First-principles data

compound & space group & case & functional & remark & ²⁹Si a_iso [MHz] & anisotropic part b of the silicon-29 hyperfine interaction (where A∥ = a + 2b) [MHz] \\
\hline
diamond cubic Si & Fd-3m & Ge on Si's site next to a vacancy of Si, charge +1, spin 1/2, about Cs symmetry, nucleus: Si with 4 Si at 2.35 to 2.36 Å, 3.84 Å from the atom with the most spin, mean of 2 alike & DD-PBE0 on HSE06 geometries & sensitive to the k-mesh; the isotropic part lacks core polarization & -25.4 & -4.56 \\